Task: estimate the MACE-MPA-0+D3(BJ) (machine-learned potential) result for SiGeCO₂ (space group C222₁).
Answer: E_f -1.24 eV/atom